Relaxed structures from a DFT study of N on O's site near the interface of SiO2 on the polar faces of Al0.25Ga0.75N

They can include metastable forms and reference structures, such as a clean host or a free molecule. Learned potentials proposed many of the starting structures, and made any amorphous part.

A periodic cell (Al40Ga118H12N151O145Si66, charge +1), relaxed in HSE06:
532
Lattice="11.0371 11.4701 0 -11.9201 11.4701 0 0.8757 -0.6175 24.9292" pbc="T T T"
N -2.991 7.163 0.518
N -9.178 8.839 0.458
N 2.311 8.822 0.47
N -3.418 18.651 0.51
N -6.854 11.061 0.605
N 4.63 11.058 0.607
N -2.072 4.151 0.706
N 3.3 5.71 0.743
N 0.164 6.438 0.733
N -6.065 7.931 0.702
N 5.434 7.928 0.71
N -2.515 15.624 0.688
N 2.85 17.182 0.728
N -0.28 17.915 0.716
N 0.594 14.861 0.849
N -5.676 16.362 0.752
N 5.793 16.355 0.752
N 1.04 3.394 0.874
N -0.717 9.558 0.856
N -3.693 10.315 0.873
N 7.793 10.328 0.876
N -10.032 11.89 0.893
N 1.462 11.892 0.862
N -1.545 12.594 0.934
N -4.694 13.372 0.875
N 6.787 13.373 0.883
N 3.695 14.151 0.941
N -1.159 21.036 0.865
N -1.1 1.134 0.951
N -7.781 14.165 0.965
Ga -1.182 7.707 1.246
Ga -7.386 9.3 1.227
Ga 4.103 9.292 1.228
Ga -1.619 19.184 1.244
Ga -3.454 5.394 1.263
Ga 1.926 7.024 1.286
Ga -4.264 8.505 1.318
Ga 7.228 8.514 1.322
Al -10.42 10.068 1.291
Al 1.063 10.066 1.273
Ga -8.167 12.32 1.327
Ga 3.313 12.312 1.33
Ga -0.764 16.167 1.337
Ga -3.887 16.876 1.252
Ga 1.481 18.502 1.268
Ga -2.462 2.39 1.421
Ga 2.794 3.971 1.446
Ga -0.322 4.695 1.359
Al 5.026 6.17 1.389
Al -1.986 10.848 1.446
Ga -5.125 11.554 1.357
Ga 6.357 11.556 1.366
Al 0.158 13.12 1.447
Ga -2.904 13.859 1.402
Ga 2.35 15.435 1.419
Al 4.576 17.638 1.379
Al 0.598 1.658 1.477
Al 9.497 10.858 1.456
Ga -6.006 14.642 1.506
Ga 5.465 14.636 1.5
N -1.196 7.723 3.227
N -7.366 9.233 3.228
N 4.116 9.23 3.233
N 1.112 9.987 3.2
N -3.879 16.925 3.244
N -1.637 19.197 3.223
N 0.67 21.46 3.211
N 0.635 1.654 3.34
N -0.3 4.697 3.305
N -3.438 5.45 3.252
N 5.013 6.224 3.292
N 1.981 7.019 3.272
N -4.316 8.485 3.265
N 7.169 8.49 3.271
N -2.026 10.794 3.319
N 9.457 10.802 3.328
N -5.142 11.565 3.308
N 6.341 11.564 3.317
N -8.185 12.335 3.3
N 3.294 12.327 3.299
N 0.194 13.115 3.315
N -2.942 13.88 3.347
N -0.745 16.165 3.283
N 4.57 17.692 3.28
N 1.537 18.489 3.256
N 2.816 4.006 3.38
N 8.542 13.882 3.365
N -6.005 14.682 3.419
N 5.473 14.679 3.413
N 2.374 15.47 3.355
Ga -2.078 4.218 3.932
Al 3.27 5.758 3.922
Ga 0.176 6.488 3.886
Ga -2.961 7.225 3.892
Al -6.052 7.992 3.864
Al 5.434 7.992 3.872
Al 2.393 8.765 3.886
Ga -0.684 9.504 3.862
Ga -3.817 10.277 3.908
Ga 7.673 10.279 3.916
Ga -6.899 11.026 3.92
Ga 4.584 11.021 3.921
Ga -9.96 11.805 3.88
Ga 1.513 11.798 3.871
Ga -1.591 12.6 3.913
Ga 9.893 12.602 3.937
Ga 3.687 14.133 3.94
Ga 0.595 14.911 3.931
Ga -2.523 15.685 3.917
Al -5.592 16.451 3.922
Al 5.883 16.451 3.917
Al 2.826 17.224 3.9
Ga -0.267 17.955 3.868
Ga -3.397 18.694 3.894
Al 1.95 20.234 3.882
Ga -1.125 20.976 3.865
Ga 1.04 3.447 3.959
Ga -4.705 13.349 3.965
Ga 6.777 13.352 3.967
Ga -7.789 14.134 3.956
N 3.241 5.775 5.83
N -2.948 7.254 5.846
N -6.057 8.034 5.776
N 5.43 8.036 5.788
N 2.417 8.752 5.82
N -0.69 9.52 5.818
N -9.97 11.823 5.828
N 1.503 11.812 5.824
N -1.597 12.594 5.848
N -5.586 16.453 5.817
N 5.894 16.453 5.814
N 2.801 17.235 5.804
N -0.241 17.928 5.843
N -3.382 18.721 5.849
N 1.973 20.217 5.81
N -1.13 20.992 5.815
N 1.009 3.46 5.892
N -2.021 4.23 5.881
N 0.206 6.466 5.866
N -3.854 10.317 5.865
N 7.643 10.319 5.876
N -6.875 11.019 5.886
N 4.614 11.014 5.892
N 9.893 12.595 5.876
N -4.725 13.321 5.902
N 6.765 13.324 5.904
N -7.798 14.136 5.898
N 3.684 14.131 5.881
N 0.562 14.923 5.863
N -2.472 15.694 5.865
Al 1.943 7.004 6.442
Ga -1.168 7.745 6.448
Al -7.327 9.264 6.443
Al 4.154 9.26 6.45
Ga -2.047 10.793 6.418
Ga 9.45 10.791 6.443
Ga 0.176 13.105 6.442
Ga -2.934 13.878 6.44
Ga 2.345 15.441 6.436
Al -0.729 16.175 6.437
Al 1.498 18.461 6.412
Ga -1.598 19.218 6.443
Ga 0.632 21.513 6.446
Ga 0.635 1.639 6.469
Ga 2.793 3.978 6.466
Al -0.279 4.714 6.462
Ga -3.389 5.475 6.511
Ga 5.024 6.254 6.502
Ga -4.297 8.515 6.484
Ga 7.195 8.516 6.484
Ga 1.07 10.034 6.457
Al -5.15 11.568 6.473
Al 6.346 11.57 6.466
Ga -8.21 12.326 6.478
Ga 3.268 12.323 6.451
Ga 8.556 13.885 6.45
Ga -6.014 14.671 6.491
Ga 5.468 14.67 6.474
Ga -3.834 16.938 6.509
Ga 4.577 17.727 6.488
N -0.73 16.148 8.323
N 1.505 18.443 8.319
N 0.672 1.604 8.417
N 2.825 3.953 8.405
N -0.274 4.696 8.351
N 1.954 7.006 8.365
N -1.198 7.767 8.394
N -7.289 9.244 8.358
N 4.198 9.239 8.375
N -10.39 10.108 8.415
N -2.049 10.785 8.352
N 9.464 10.783 8.391
N -5.158 11.594 8.37
N 6.352 11.596 8.365
N -8.237 12.377 8.435
N 3.245 12.37 8.406
N 0.207 13.064 8.385
N -2.941 13.867 8.36
N 8.556 13.879 8.374
N 5.442 14.71 8.435
N 2.376 15.402 8.371
N -1.615 19.246 8.389
N -3.431 5.454 8.465
N -6.407 6.256 8.484
N 5.077 6.258 8.495
N -4.337 8.49 8.451
N 7.17 8.496 8.454
N 1.081 10.096 8.453
N -6.046 14.72 8.451
N -3.881 16.919 8.465
Ga -1.612 12.584 8.939
Ga 9.894 12.601 8.945
Al -7.794 14.17 8.943
Al 3.687 14.164 8.903
Ga -0.302 17.936 8.926
Ga 1.958 20.241 8.909
Ga 1.052 3.419 9.04
Ga -2.043 4.191 9.016
Ga 0.14 6.491 8.955
Ga 2.422 8.786 8.972
Ga -0.738 9.541 9.012
Ga -3.826 10.295 8.978
Ga 7.681 10.296 8.976
Ga -6.912 11.055 9.012
Ga 4.588 11.062 8.969
Al -9.949 11.856 9.036
Al 1.52 11.874 8.984
Ga -4.709 13.395 9.011
Ga 6.789 13.4 8.998
Ga 0.597 14.874 9.007
Ga -2.497 15.642 9
Ga 2.848 17.164 9.013
Ga -1.111 21.007 9.047
Ga 3.296 5.715 9.055
Ga -2.962 7.248 9.095
Al -6.048 8.019 9.136
Al 5.463 8.008 9.128
Al 5.891 16.439 9.12
Ga -3.369 18.704 9.071
Al -5.596 16.44 9.153
N 3.656 14.201 10.74
N -1.623 12.596 10.839
N -7.829 14.221 10.783
N -2.021 4.13 10.931
N 0.187 6.537 10.881
N -3.8 10.301 10.895
N 7.719 10.319 10.926
N 4.588 11.063 10.936
N 1.548 11.892 10.939
N 9.886 12.621 10.854
N -2.481 15.579 10.91
N -0.259 17.955 10.852
N 1.935 20.167 10.851
N 1.012 3.347 10.992
N 3.226 5.78 11.038
N -2.942 7.25 11.038
N 2.417 8.774 11.02
N -0.71 9.584 10.999
N -6.949 11.038 11.001
N -9.921 11.874 10.989
N -4.668 13.401 10.961
N 6.84 13.397 10.971
N 0.558 14.788 10.953
N 2.777 17.193 10.998
N -3.324 18.693 11.007
N -6.132 8.087 11.126
N 5.434 8.076 11.09
N -5.615 16.433 11.146
N 5.885 16.414 11.084
N -1.062 21.048 11.053
Al 1.901 7.007 11.247
Al 1.457 18.429 11.162
Ga 1.076 10.099 11.313
Ga 9.491 10.852 11.429
Ga 6.368 11.607 11.441
Ga 3.364 12.462 11.4
Al 0.576 1.572 11.536
Ga -0.26 4.713 11.535
Ga -2.074 10.852 11.51
Ga -5.131 11.597 11.497
Ga -8.114 12.487 11.477
Al 0.096 13.031 11.52
Al -2.897 13.845 11.525
Al 8.608 13.865 11.535
Ga 5.386 14.574 11.528
Ga -0.716 16.144 11.499
Ga 7.29 8.509 11.591
Ga -10.276 10.062 11.554
Ga -6.095 14.567 11.589
Ga 2.313 15.364 11.615
Ga 2.77 3.932 11.657
Ga -3.309 5.42 11.664
Ga -1.156 7.757 11.731
Ga -4.265 8.551 11.665
Al -7.522 9.348 11.654
Al 4.144 9.362 11.681
Ga -3.743 16.874 11.659
Ga -1.549 19.201 11.729
Ga 4.537 17.7 11.785
Ga 4.974 6.272 11.871
O -6.844 13.504 13.047
O 4.67 13.459 12.982
O 0.242 0.99 13.15
O -8.766 9.755 13.116
O -0.207 12.387 13.114
H 2.391 15.213 13.134
H 2.832 3.872 13.183
H -0.962 7.914 13.247
O -2.594 13.587 13.21
O 8.83 13.567 13.231
O -0.559 16.561 13.246
H -1.328 19.308 13.248
O -0.105 5.201 13.271
O 3.667 9.723 13.32
O 6.418 11.155 13.294
O -5.007 11.407 13.266
O -2.784 5.245 13.381
O 7.727 8.8 13.362
O -3.985 8.921 13.436
O -3.245 16.696 13.38
O 4.526 17.552 13.612
O 4.795 6.395 13.711
O -2.411 11.024 13.652
O 9.118 11.043 13.719
Si -1.619 12.517 13.901
Si 9.878 12.582 13.936
Si 7.704 10.234 14.005
Si -4.002 10.417 14.006
Si -1.405 5.268 14.208
Si -1.854 16.63 14.186
N 4.102 10.235 14.559
Si 4.747 13.848 14.567
O 2.753 19.134 14.605
Si -8.474 9.255 14.69
Si -6.766 13.741 14.669
O 5.868 15.023 14.668
Si 5.555 11.099 14.773
O -5.576 14.844 14.904
Si 3.647 17.815 14.935
O -7.056 9.943 14.968
O -8.24 14.232 15.124
O 3.287 14.156 15.147
O 2.523 16.653 15.138
O -1.3 4.024 15.23
Si 4.189 6.421 15.213
O -1.441 6.573 15.201
O -1.773 15.38 15.204
O -1.822 17.918 15.195
O 2.992 5.301 15.314
O 6.889 10.372 15.409
O 5.326 12.554 15.376
O -1.287 12.842 15.441
O -0.826 1.475 15.463
O -4.55 10.513 15.534
O -6.425 12.436 15.538
O 3.55 7.86 15.59
O 0.701 14.624 15.579
O 1.139 3.293 15.801
O -9.577 9.541 15.838
Si 2.201 15.198 15.76
Si 2.685 3.8 15.864
O -3.809 5.647 15.858
Si 3.404 9.417 15.922
Si -6.106 10.893 15.867
Si -0.432 2.962 16.044
Si -0.847 14.329 15.967
Si 6.614 15.609 15.992
O -4.109 16.872 15.997
O 1.819 9.615 16.139
Si -4.762 15.378 16.207
O -6.535 6.549 16.336
Si -2.593 6.662 16.315
Si -2.958 18.003 16.323
O 5.246 6.251 16.454
O 8.599 8.13 16.47
O -2.932 8.231 16.614
O 7.634 14.517 16.584
O -1.005 20.949 16.551
O -0.695 9.649 16.704
O -3.71 14.287 16.774
O 5.421 15.719 17.085
O 4.22 10.119 17.153
Si 0.505 20.794 17.15
Si 9.462 9.27 17.251
O 2.411 15.295 17.328
O 3.069 3.779 17.41
Si -2.123 9.377 17.436
Si 0.775 9.385 17.35
O -6.529 10.578 17.384
O 8.622 10.649 17.393
O -5.85 15.501 17.408
O -1.226 14.397 17.55
O -0.988 2.957 17.58
O -2.1 6.089 17.749
O -3.045 10.673 17.727
Si 5.06 17.192 17.655
O -2.406 17.606 17.79
Si 5.674 5.534 17.853
O 0.67 19.354 17.921
Si -2.577 2.875 17.976
O 0.909 7.898 18.023
Si -2.763 14.302 18.103
O -10.203 10.503 18.23
O -4.645 6.213 18.489
O 1.162 10.504 18.46
O 6.224 11.029 18.536
O 6.984 6.125 18.638
Si 4.642 10.746 18.622
Si 7.798 11.338 18.631
O 8.084 12.922 18.623
Si 2.61 16.01 18.736
O 3.876 17.024 18.725
Si 3.102 4.556 18.804
O -2.097 20.334 18.773
O 1.801 5.505 18.937
O 4.428 5.494 18.877
Si -3.147 5.672 18.915
O -1.629 8.94 18.921
Si -6.61 11.065 18.923
O 3.887 12.163 18.934
O -3.045 4.049 19.007
O -2.948 12.964 18.968
Si -3.4 17.134 18.98
Si -3.535 11.474 19.068
O -7.55 12.382 19.056
O -3.21 15.528 19.069
O 1.324 16.946 19.055
Si 1.281 6.983 19.325
O -5.113 11.518 19.279
Si 0.958 18.506 19.303
O 4.311 9.608 19.74
O 2.905 14.75 19.686
O -7.145 9.81 19.814
Si -10.404 11.011 19.772
O 3.189 3.356 19.863
O 2.022 1.05 20.049
O 8.393 10.686 20.002
Si 1.106 11.042 19.984
Si 3.131 13.182 19.99
O 2.247 19.194 19.99
O 2.496 7.715 20.087
Si 9.759 9.829 20.08
O 10.987 10.878 20.142
O 1.629 12.559 20.128
Si -8.444 13.26 20.099
O -2.653 6.358 20.288
O 0.008 6.746 20.312
Si -1.623 9.794 20.307
O -2.927 17.837 20.339
O -0.313 18.474 20.327
O -2.951 10.692 20.362
O -0.409 10.845 20.486
Si -8.283 9.076 20.71
Si 3.186 9.011 20.75
O -9.56 10.072 20.778
O 2.066 10.159 20.926
Si -1.389 7.009 21.069
Si -1.732 18.628 21.08
O 4.039 13.271 21.317
O -2.075 20.206 21.254
O -1.549 8.593 21.355
O -7.608 13.305 21.478
O -6.135 11.205 22.114
O 5.381 11.164 22.093
O -7.873 8.676 22.236
O 3.641 8.588 22.253
Si 4.84 12.598 22.529
O -1.448 6.386 22.586
Si -6.682 12.623 22.592
O -1.778 18.004 22.608
O 5.357 4.193 23.241
O -5.348 8.629 23.177
O 6.147 8.629 23.192
O 4.898 15.649 23.243
O 0.004 4.274 23.312
O 1.548 7.308 23.294
O 6.006 13.402 23.323
O -0.448 15.761 23.288
O 1.113 18.791 23.271
O -1.266 1.912 23.404
O -2.702 4.084 23.417
O 2.767 4.705 23.369
O -4.105 6.236 23.427
O -5.489 13.415 23.355
O -1.703 13.382 23.395
O -3.135 15.564 23.387
O 2.308 16.174 23.355
O -4.498 17.727 23.417
O 1.557 0.884 23.535
Ga -5.46 10.367 23.544
O 1.102 12.314 23.51
O 4.697 6.603 23.578
O -2.768 8.303 23.623
O 8.716 8.342 23.614
Si 2.715 8.352 23.581
O -1.149 10.319 23.641
Ga 6.04 10.365 23.55
O -3.715 10.888 23.605
O 7.779 10.914 23.606
O 4.225 18.079 23.553
Si 2.255 19.858 23.565
Ga 1.201 5.56 23.706
Si -2.552 6.715 23.716
O 2.057 9.849 23.711
O -9.465 9.874 23.707
O 10.352 10.341 23.653
O 3.676 12.159 23.654
Ga -4.896 15.183 23.723
Ga 6.568 15.171 23.72
Ga 0.748 17.048 23.686
Si -2.95 18.233 23.704
Si -1.266 3.455 23.818
O -7.789 12.134 23.752
Si -1.706 14.928 23.799
Ga -0.187 0.589 23.898
Si 4.217 5.073 23.871
Si -5.343 7.231 23.857
Si 6.168 7.228 23.863
Ga -0.643 12.037 23.877
Si 3.758 16.544 23.856
Si -2.618 9.833 24.035
Si 8.879 9.863 24.037
Si 2.302 11.415 24.027
Si -9.194 11.424 24.066
H 1.942 2.757 24.78
H 0.098 9.034 24.766
H -3.858 12.723 24.781
H 7.635 12.719 24.788
H 1.497 14.23 24.754
H -0.34 20.52 24.775
H -6.819 13.584 24.881
H 4.654 13.556 24.856
